Computed values

Within r²SCAN, BiZnF5 (space group C2/c) is found to have an electric field gradient (EFG) Vzz at bismuth nuclei of -17.4 ×10²¹ V/m², an EFG asymmetry (Bi) of 0.36, an absolute value of the nuclear quadrupole coupling constant of bismuth of 177 MHz, a highest NQR transition frequency for Bi of 29.2 MHz, an electric field gradient (EFG) Vzz at zinc nuclei of 4.84 ×10²¹ V/m² and an EFG asymmetry (Zn) of 0.88. Ni4Cu2Zn (space group C2/m) was studied in r²SCAN, where its density of states at the Fermi level equals 0.72 per eV per atom.